Computed values

Crystal & System & Method & Change in volume [%] \\
\hline
3R-Lu$_{2}$CCl$_{2}$ & under 1.5 GPa & r2SCAN+D3(BJ) & -3.336 \\